According to HISS, InCrGaF6 [C2] (remark: doubtful) has a hole effective mass mh* harmonically averaged over directions of 5.338 m_0.
At the PBEsol level, Bi8Te3 [R-3m] (at 2 GPa) shows a V/N of 32.6 Å3/atom.
At the HSE06 level, Co3Si [Pm-3m] (spins ferromagnetic) (remark: doubtful: it includes the strain energy of another functional's geometry) shows a formation enthalpy of -0.21 eV/atom.
According to PBEsol, ZrNiSi3 [P2/m] has a V/N of 14.8 Å3/atom.
According to HSE06, Sn6CuTeSe [P-6] has a formation enthalpy of 0.11 eV/atom.
According to r2SCAN, Ti8Fe6IrPt [I4/mmm] (biaxially strained by -3% in the (110) plane) has a V/N of 13.0 Å3/atom.
According to GFN1-xTB (tight binding), TaPd7 [I4/mmm] (biaxially strained by +3% in the (110) plane) has a strain energy of 20.05 meV per atom and a mean in-plane stress σ∥ (positive = tensile) of 6.846 GPa.
At the WC level, TiMnPtTl [F-43m] (remark: doubtful) shows a net magnetic moment μ of 0.69 μB/atom.